Computed values

| Formula | Case | Method | Remark | Result |
|---|---|---|---|---|
| Mo substituting for Al at the coincidence interface of RuAl(110) with O-terminated α-quartz SiO2(0001) | substituting on the most open Al site, one solute atom per 1.26 nm², matched at 10:6 surface cells, rotated by 0°, SiO2 strained by 1.1% and -1% | DFT (r2SCAN) | not checked against measurements; an idealized interface, with no sites tried inside the SiO2; the partner has distorted; may not be fully relaxed; the host has moments that may be an artifact; the interface was relaxed in a higher electronic state | solute segregation energy, referenced to a substitutional site in bulk RuAl (negative values favour segregation) 0.69 eV |
| Al-site Ge at the [11̄0] symmetric tilt Σ3 (111) grain boundary in CsCl-type RuAl | one impurity atom per 0.62 nm² | DFT (r2SCAN) | not checked against measurements | solute binding energy at the most stable site relative to a substitutional site in bulk RuAl, negative if bound -0.01 eV |
| Mn substituting for Al at the RuAl(110)/Ta-terminated WC-type TaN(0001) coincidence interface | solute on an Al site 1.2 Å from the interface, one per 1.51 nm², 6:10 cell match, 24.7° rotation, TaN strain 1.6% and -0.5% | DFT (r2SCAN) | not checked against measurements; an idealized interface, with no sites tried inside the TaN | solute segregation energy, referenced to a substitutional site in bulk RuAl (negative values favour segregation) 0.05 eV |
| cobalt on Al sites in the RuAl(110) / Si-terminated 3C-SiC(111) coincidence interface | solute on an Al site 1.4 Å from the interface, one per 1.64 nm², 13:20 cell match, 16.1° rotation, SiC strain 0.8% and -1.3% | DFT (r2SCAN) | not checked against measurements; an idealized interface, with no sites tried inside the SiC | solute segregation energy, referenced to a substitutional site in bulk RuAl (negative values favour segregation) -0.56 eV |